Within r²SCAN+rVV10 shifted to the HSE06 gap, CsLiCdBr4 [P21/m] is found to have a direct-transition absorption onset at α = 1 × 10⁴ cm⁻¹ of 4.26 eV, a calculated absorption onset energy minus bandgap of 0.07 eV, a direct-transition absorption onset at α = 10 × 10⁴ cm⁻¹ of 5.02 eV, a direct optical absorption coefficient α at λ = 589 nm of 0.00 per μm and a theoretical maximum power conversion efficiency of a 0.5 μm thick solar cell from direct absorption of 0.0 %. C12H26S2 [P-1] was studied in r²SCAN+rVV10 shifted to the HSE06 gap, where its direct-transition absorption onset at α = 1 × 10⁴ cm⁻¹ equals 5.88 eV, its calculated absorption onset energy minus bandgap equals 0.22 eV, its direct-transition absorption onset at α = 10 × 10⁴ cm⁻¹ equals 7.07 eV, its direct optical absorption coefficient α at λ = 589 nm equals 0.00 per μm and its theoretical maximum power conversion efficiency of a 0.5 μm thick solar cell from direct absorption equals 0.0 %. Within r²SCAN shifted to the HSE06 gap, La2Al4O9 [Pbam] is found to have a direct-transition absorption onset at α = 1 × 10⁴ cm⁻¹ of 5.38 eV, a calculated absorption onset energy minus bandgap of 0.09 eV, a direct-transition absorption onset at α = 10 × 10⁴ cm⁻¹ of 5.89 eV, a direct optical absorption coefficient α at λ = 589 nm of 0.00 per μm and a theoretical maximum power conversion efficiency of a 0.5 μm thick solar cell from direct absorption of 0.0 %. Within r²SCAN+rVV10 shifted to the HSE06 gap, BBrCdF4 [C2/m] is found to have a direct-transition absorption onset at α = 1 × 10⁴ cm⁻¹ of 4.73 eV, a calculated absorption onset energy minus bandgap of 0.04 eV, a direct-transition absorption onset at α = 10 × 10⁴ cm⁻¹ of 5.42 eV, a direct optical absorption coefficient α at λ = 589 nm of 0.00 per μm and a theoretical maximum power conversion efficiency of a 0.5 μm thick solar cell from direct absorption of 0.0 %.